Formula & Symmetry & Method & net magnetization [μB/atom] \\
\hline
NiTiTeO6 & P312 & hybrid DFT (HSE06) & 0.00 \\
tetragonal Hf$_2$C & P4$_2$/mnm, #136 & DFT (r2SCAN) & 0.00 \\
monoclinic AlMgLuCaLi$_2$N$_4$ & P2$_1$/c, #14 & DFT (r2SCAN) & 0.00 \\
Li15CuAl16O32 & P3m1 & hybrid DFT (HSE06) & 0.00 \\
Ca2MgTe3 & P63/mmc & r²SCAN+rVV10 & 0.00 \\
orthorhombic Au$_2$Ge$_5$ & Pmma, #51 & DFT (r2SCAN) & 0.00 \\
tetragonal Sr$_3$SiO$_5$ & P4/ncc, #130 & DFT (PBEsol) & 0.00 \\
orthorhombic Fe$_2$SiN$_3$ & Cmc2$_1$, #36 & DFT (r2SCAN) & 0.00 \\